Calculated properties

HgSiPH (P3m1) | r²SCAN+rVV10 | hole mass (in the ab plane) 0.47 m_e | hole mass (along c) 1.3 m_e
Li1 Na1 O3 Ru1 (C2/m, no. 12) | r2SCAN | hole mass (at 4° from the normal to the bc plane) 7.3 m_e | hole mass (along b) 29 m_e | hole mass (at 4° from c) 35 m_e
β-SrCN₂ | r2SCAN | hole mass (in the ab plane) 1.9 m_e | hole mass (along c) 0.64 m_e
Bi1 Cl6 Mn1 (C2, no. 5) | r²SCAN+U+rVV10 | hole mass (at 10° from [101]) 1.1 m_e | hole mass (along b) 2.4 m_e | hole mass (at 6° from [10−1]) 37 m_e